{"formula": "orthorhombic Fe4NiPtB6", "sg": "#38", "case": "1 + 1 superlattice", "xc": "DFT (r2SCAN)", "net magnetic moment μ [Bohr magnetons per atom]": 0.46}
{"formula": "hexagonal SnC", "sg": "#186", "xc": "hybrid DFT (HSE06)", "calculated Eg [eV]": 1.53}
{"formula": "Ta3Nb3As2P4", "sg": "Imm2", "case": "1 + 1 superlattice", "xc": "SevenNet-0 (machine-learned potential)", "V/N [Å3/atom]": 16.8}
{"formula": "hexagonal HCdOCl", "sg": "#186", "xc": "r²SCAN+D3(BJ)", "calculated Eg [eV]": 3.09}
{"formula": "PdTeSe", "sg": "P3m1", "xc": "LDA (VWN)", "electronic density of states near the Fermi level (within about 0.4 eV) [states/eV per atom]": 0.427}
{"formula": "rhombohedral KNaTaNbO6", "sg": "#146", "case": "1 + 1 superlattice", "xc": "HSE06@PBE", "calculated Eg [eV]": 4.07}
{"formula": "WS2", "case": "two-dimensional crystal, two layers, turned 180°, S over W", "xc": "PBE+D3(BJ)", "VBM depth below vacuum [eV]": 5.25}
{"formula": "monoclinic TaTiNb2Re4", "sg": "#11", "case": "2 + 2 superlattice", "xc": "DFT (r2SCAN)", "ρ [g/cc]": 15.16, "mean distance to the closest neighbouring atom [Å]": 2.712, "lattice parameter along the a axis [Å]": 2.769, "unit-cell parameter b [Å]": 8.862, "lattice parameter c [Å]": 10.40, "conventional unit-cell parameter β [degrees]": 95.69}
{"formula": "Ta2TiWC2N2", "sg": "P3m1", "case": "2 + 2 superlattice", "xc": "DFT-PBE", "ρ [g/cc]": 12.34, "mean distance to the closest neighbouring atom [Å]": 2.207, "lattice parameter along the a axis [Å]": 2.984, "lattice parameter c [Å]": 22.55, "average nearest-neighbor distance around Ti (CN = 6) [Å]": 2.178, "average nearest-neighbor distance around W (CN = 6) [Å]": 2.233}
{"formula": "orthorhombic LaYRh2As2", "sg": "#25", "case": "2 + 2 superlattice", "xc": "DFT-PBEsol", "heat of formation [eV per atom]": -1.11}
{"formula": "SnBiSbTe4", "case": "sheet", "xc": "HSE06@PBE", "calculated Eg [eV]": 0.89}
{"formula": "trigonal HfWS2Se2", "sg": "#156", "case": "1 + 1 superlattice", "xc": "PBE+D3(BJ)", "ρ [g/cc]": 7.888, "mean distance to the closest neighbouring atom [Å]": 2.519, "lattice parameter along the a axis [Å]": 3.385, "lattice parameter c [Å]": 12.40, "average nearest-neighbor distance around W (CN = 6) [Å]": 2.508, "average nearest-neighbor distance around Hf (CN = 6) [Å]": 2.573}
{"formula": "ScSbTe3", "case": "two-dimensional crystal", "xc": "PBE+D3(BJ)", "heat of formation [eV per atom]": -0.56}
{"formula": "hexagonal Ti4AlInN2", "sg": "#187", "case": "1 + 1 superlattice", "xc": "PET-MAD-S 1.6 (machine-learned potential)", "heat of formation [eV per atom]": -1.27}
{"formula": "Zn3S2Se", "sg": "R3", "xc": "PW91", "remark": "doubtful: it includes the strain energy of another functional's geometry", "heat of formation [eV per atom]": -0.79}
{"formula": "ScGaS3", "case": "two-dimensional crystal, two layers, parallel, S over Ga", "xc": "PBE+D3(BJ)", "lattice parameter along the a axis [Å]": 3.691, "mean distance to the closest neighbouring atom [Å]": 2.340, "geometric thickness (center to center of the outermost atoms) [Å]": 15.06, "distance between the centres of the two layers [Å]": 9.023}